Calculated properties

hexagonal Al3Fe2NiU3 in P-62m, #189, Cd incorporated on the Al sublattice, 1 in 9 by DFT-PBEsol (remark: doubtful) → substitution energy 1.3 eV
orthorhombic GaIn3Te4 in Cmmm, #65, neutral In-site vacancy (site 1 of 2), 32-atom cell, from the pure elements by r²SCAN+SOC (remark: doubtful: it includes the strain energy of another functional's geometry) → E_f 0.3 eV
trigonal Cl3Fr4I3K2 in P-3m1, #164 by DFT-PBEsol → bulk modulus K 12 GPa
TiPt2Al4 in R-3m by PBEsol+DMFT → largest paramagnetic-state d-shell local moment at long times 0.602 μ_B, largest instantaneous d-shell magnetic moment 1.748 μ_B, quasiparticle mass enhancement 1.373
K2OsO2Cl4 in I4/mmm, (101) surface, 16.3 Å film by HISS → E_vac − E_VBM 7.9 eV
tetragonal GaScZn2 in P4/mmm, #123, Sn incorporated on the Ga sublattice, 1 in 8 by DFT-r2SCAN → density of electronic states g(E) within roughly 0.4 eV on either side of the Fermi level 0.477 states/eV per atom
La6IrTe2 in P-62m by vdW-DF2 → volume 34 A^3/atom
ZrSiO4 in I41/amd, Fe substituting for Zr, 1 in 6 by DFT-r2SCAN → a 6.579 Å, unit cell dimension c 6.002 Å, ⟨d⟩ from the doped site to its 8 NNs 2.196 Å, lattice volume change on a per-atom basis -1.114 %